Computed values

1. ZrNi2P2 (I4/mmm, tetragonal): DFT (r2SCAN) Drude plasma frequency 3.87 eV, root-mean-square Fermi velocity 4.71 ×10⁵ m/s, bulk resistivity × electron mean free path 17.2 ×10⁻¹⁶ Ω m², lowest Drude plasma frequency 3.83 eV, highest plasma frequency ωp in any direction 3.89 eV, product of bulk resistivity and mean free path (ρ0λ) along the optimal axis 17.0 ×10⁻¹⁶ Ω m²
2. SrZn3Al2 (P6/mmm): DFT (r2SCAN) Drude plasma frequency 5.30 eV, root-mean-square Fermi velocity 8.52 ×10⁵ m/s, bulk resistivity × electron mean free path 15.7 ×10⁻¹⁶ Ω m², lowest Drude plasma frequency 5.20 eV, highest plasma frequency ωp in any direction 5.48 eV, product of bulk resistivity and mean free path (ρ0λ) along the optimal axis 15.4 ×10⁻¹⁶ Ω m²
3. BaAgZn2 (Pmmn, orthorhombic): DFT (r2SCAN) Drude plasma frequency 4.50 eV, root-mean-square Fermi velocity 6.18 ×10⁵ m/s, bulk resistivity × electron mean free path 16.8 ×10⁻¹⁶ Ω m², lowest Drude plasma frequency 2.34 eV, highest plasma frequency ωp in any direction 5.44 eV, product of bulk resistivity and mean free path (ρ0λ) along the optimal axis 12.2 ×10⁻¹⁶ Ω m²
4. VRh2Pt4 (C2/m, monoclinic): DFT (r2SCAN) Drude plasma frequency 4.19 eV, root-mean-square Fermi velocity 3.16 ×10⁵ m/s, bulk resistivity × electron mean free path 9.72 ×10⁻¹⁶ Ω m², lowest Drude plasma frequency 3.73 eV, highest plasma frequency ωp in any direction 4.56 eV, product of bulk resistivity and mean free path (ρ0λ) along the optimal axis 8.46 ×10⁻¹⁶ Ω m²
5. Sr3CaFe4O12 (P4/mmm): r2SCAN+U Drude plasma frequency 3.36 eV, root-mean-square Fermi velocity 6.90 ×10⁵ m/s, bulk resistivity × electron mean free path 31.1 ×10⁻¹⁶ Ω m², lowest Drude plasma frequency 3.35 eV, highest plasma frequency ωp in any direction 3.36 eV, product of bulk resistivity and mean free path (ρ0λ) along the optimal axis 31.0 ×10⁻¹⁶ Ω m²
6. HfNb3Zn8 (P3m1, trigonal): DFT (r2SCAN) Drude plasma frequency 1.98 eV, root-mean-square Fermi velocity 2.14 ×10⁵ m/s, bulk resistivity × electron mean free path 29.5 ×10⁻¹⁶ Ω m², lowest Drude plasma frequency 1.69 eV, highest plasma frequency ωp in any direction 2.11 eV, product of bulk resistivity and mean free path (ρ0λ) along the optimal axis 27.1 ×10⁻¹⁶ Ω m²
7. Sr2Ir4ZnSb3 (P-4m2, tetragonal): DFT (r2SCAN) Drude plasma frequency 3.24 eV, root-mean-square Fermi velocity 3.66 ×10⁵ m/s, bulk resistivity × electron mean free path 20.8 ×10⁻¹⁶ Ω m², lowest Drude plasma frequency 2.37 eV, highest plasma frequency ωp in any direction 3.60 eV, product of bulk resistivity and mean free path (ρ0λ) along the optimal axis 17.2 ×10⁻¹⁶ Ω m²
8. WRu6Al5 (Cmmm, orthorhombic): DFT (r2SCAN) Drude plasma frequency 4.52 eV, root-mean-square Fermi velocity 4.34 ×10⁵ m/s, bulk resistivity × electron mean free path 12.6 ×10⁻¹⁶ Ω m², lowest Drude plasma frequency 4.25 eV, highest plasma frequency ωp in any direction 4.67 eV, product of bulk resistivity and mean free path (ρ0λ) along the optimal axis 12.0 ×10⁻¹⁶ Ω m²
9. monoclinic Ce3Al: DFT (r2SCAN) Drude plasma frequency 1.68 eV, root-mean-square Fermi velocity 1.27 ×10⁵ m/s, bulk resistivity × electron mean free path 26.9 ×10⁻¹⁶ Ω m², lowest Drude plasma frequency 1.43 eV, highest plasma frequency ωp in any direction 1.83 eV, product of bulk resistivity and mean free path (ρ0λ) along the optimal axis 23.0 ×10⁻¹⁶ Ω m²
10. La2Y6Sc (P-6m2): DFT (r2SCAN) Drude plasma frequency 2.05 eV, root-mean-square Fermi velocity 2.59 ×10⁵ m/s, bulk resistivity × electron mean free path 32.6 ×10⁻¹⁶ Ω m², lowest Drude plasma frequency 0.75 eV, highest plasma frequency ωp in any direction 2.45 eV, product of bulk resistivity and mean free path (ρ0λ) along the optimal axis 23.2 ×10⁻¹⁶ Ω m²
11. La2Mg16Bi (R3m): DFT (r2SCAN) Drude plasma frequency 2.45 eV, root-mean-square Fermi velocity 3.74 ×10⁵ m/s, bulk resistivity × electron mean free path 34.7 ×10⁻¹⁶ Ω m², lowest Drude plasma frequency 2.39 eV, highest plasma frequency ωp in any direction 2.57 eV, product of bulk resistivity and mean free path (ρ0λ) along the optimal axis 34.5 ×10⁻¹⁶ Ω m²
12. Zr3NiRhAuAl3 (P-6, hexagonal): DFT (r2SCAN) Drude plasma frequency 2.95 eV, root-mean-square Fermi velocity 4.71 ×10⁵ m/s, bulk resistivity × electron mean free path 27.5 ×10⁻¹⁶ Ω m², lowest Drude plasma frequency 0.73 eV, highest plasma frequency ωp in any direction 5.01 eV, product of bulk resistivity and mean free path (ρ0λ) along the optimal axis 9.66 ×10⁻¹⁶ Ω m²
13. Hf5Fe4In (P4/mmm, tetragonal): DFT (r2SCAN) Drude plasma frequency 2.86 eV, root-mean-square Fermi velocity 3.36 ×10⁵ m/s, bulk resistivity × electron mean free path 22.1 ×10⁻¹⁶ Ω m², lowest Drude plasma frequency 2.38 eV, highest plasma frequency ωp in any direction 3.07 eV, product of bulk resistivity and mean free path (ρ0λ) along the optimal axis 19.1 ×10⁻¹⁶ Ω m²
14. Y6Pt2Al (Immm, orthorhombic): DFT (r2SCAN) Drude plasma frequency 1.65 eV, root-mean-square Fermi velocity 1.93 ×10⁵ m/s, bulk resistivity × electron mean free path 38.8 ×10⁻¹⁶ Ω m², lowest Drude plasma frequency 1.55 eV, highest plasma frequency ωp in any direction 1.74 eV, product of bulk resistivity and mean free path (ρ0λ) along the optimal axis 34.8 ×10⁻¹⁶ Ω m²
15. NiPt6Cu2 (Fmmm, orthorhombic): DFT (r2SCAN) Drude plasma frequency 4.56 eV, root-mean-square Fermi velocity 3.62 ×10⁵ m/s, bulk resistivity × electron mean free path 10.4 ×10⁻¹⁶ Ω m², lowest Drude plasma frequency 2.74 eV, highest plasma frequency ωp in any direction 5.32 eV, product of bulk resistivity and mean free path (ρ0λ) along the optimal axis 8.09 ×10⁻¹⁶ Ω m²
16. Mg8Rh2Au (C2/m, monoclinic): DFT (r2SCAN) Drude plasma frequency 4.88 eV, root-mean-square Fermi velocity 7.10 ×10⁵ m/s, bulk resistivity × electron mean free path 15.4 ×10⁻¹⁶ Ω m², lowest Drude plasma frequency 4.67 eV, highest plasma frequency ωp in any direction 5.15 eV, product of bulk resistivity and mean free path (ρ0λ) along the optimal axis 14.0 ×10⁻¹⁶ Ω m²